First-principles data

1. Hf₄C₂SbTe (P6̄m2), N replacing C, 1-in-8 replacement: r2SCAN meta-GGA ΔE_sub -0.89 eV
2. W6Mo (C2/m): EAM (force field) cell volume per atom 15.9 Å3/atom
3. NbPtGe (P2₁/m), neutral vacancy on the Nb sublattice (next to 5 Ge and 5 Pt), supercell size: 36 atoms, reference: pure elements: HSE06 hybrid DFT (remark: doubtful: it includes the strain energy of another functional's geometry) formation energy E_f 1.09 eV
4. ZrSnS₂Se₂ (P3m1), Cl replacing S (next to 3 Zr), 12.5% Cl substitution: r²SCAN+D3(BJ) lattice parameter a 3.725 Å, c lattice constant 12.10 Å, avg. dopant–NN distance (3 neighbors) 2.697 Å, volumetric strain based on volume per atom -0.354 %
5. Ge6TeSe5 (Cm): LAK (remark: doubtful) m_h* (harmonic average over directions) 0.271 mₑ
6. (010) Rb₂AgCl₇ surface (C2/m), t_film = 13.7 Å: DFT (PBEsol) specific surface energy 0.12 J/m2
7. PtNiCu₂ (I4/mmm), Zn replacing Ni, 1-in-8 replacement: DFT (PBEsol) density of states within about 0.4 eV of the Fermi energy 1.190 states/eV per atom
8. (112̄0) TiNb₃C₂P₂ surface (P3m1), t_film = 8.1 Å: HSE06 hybrid DFT calculated E_g 0.00 eV
9. B1 ScSe, In replacing Sc, 1-in-16 replacement: PET-OMat-S (machine-learned potential) ΔE_sub 2.57 eV
10. (001) AuBiTe surface (P2₁3), t_film = 3.4 Å: PET-OMat-S (machine-learned potential) specific surface energy 0.15 J/m2
11. TaNb₃Co₄P₄ (Pm): SOGGA11 density of states within about 0.4 eV of the Fermi energy 0.737 states/eV per atom, excess enthalpy over a mechanical mixture of Pnma TaCoP and Pnma NbCoP -2.125 meV atom⁻¹
12. Sc₂Fe₃Ir (R3̄m), neutral Sc on the Fe site, supercell size: 24 atoms, reference: pure elements: r2SCAN meta-GGA formation energy E_f 1.01 eV
13. (110) WSnS₃Se surface (Imm2), t_film = 5.1 Å: DFT (PBEsol) (remark: doubtful) density of states within about 0.2 eV of the Fermi energy 0.358 states/eV per atom
14. AlIn₄NAs₃Sb (Cm): r2SCAN meta-GGA density ρ 5.616 g/cm^3, average distance from each atom to its closest neighbor 2.438 Å, lattice parameter a 22.03 Å, b-axis lattice constant 4.051 Å, c lattice constant 5.812 Å, β (conventional cell) 105.1 deg
15. rock-salt ScS, La replacing Sc, 1-in-16 replacement: DFT (PBEsol) density of states within about 0.4 eV of the Fermi energy 0.542 states/eV per atom
16. LaTa₂N₄ (Cmcm), neutral vacancy on the Ta sublattice, supercell size: 42 atoms, reference: pure elements: r²SCAN+SOC formation energy E_f 4.62 eV
17. Hf₂ZrVN₄ (R3m): DFT (PBEsol) density of states within about 0.4 eV of the Fermi energy 0.487 states/eV per atom
18. In5N2PAs2 (R3m), (11-20) surface, 7.9 Å film: DFT-LDA IP 5.27 eV
19. (010) Sr₂PdCuAs₄ surface (Amm2), t_film = 11.0 Å: PET-OMAD-S (machine-learned potential) specific surface energy 0.75 J/m2
20. Ba₂LaTaO₆ (R3̄), neutral O self-interstitial, supercell size: 30 atoms: DD-r²SCANH calculated largest E_g near the Fermi energy 5.778 eV, calculated energy separation between the highest filled and lowest empty states 5.778 eV
21. Gd₃SnO (C222), Si replacing Sn, 1-in-6 replacement: HISS total magnetization of the cell 0.376 μ_B, max. atomic spin moment m_s 7.144 μ_B
22. ordered WS₁.₅Te₀.₅ (C2/m), 2D sheet, 4-layer stack: HISS calculated minimum vertical band gap 1.969 eV, m_h* (harmonic average over directions) 0.614 mₑ
23. (110) Sc₅Co₄Cu surface (P4/mmm), t_film = 6.5 Å: optB88-vdW density of states within about 0.2 eV of the Fermi energy 0.924 states/eV per atom
24. NbNiAs (Pnma), (001) surface, 10.8 Å film: SG4 density of states within about 0.2 eV of the Fermi energy 0.591 states/eV per atom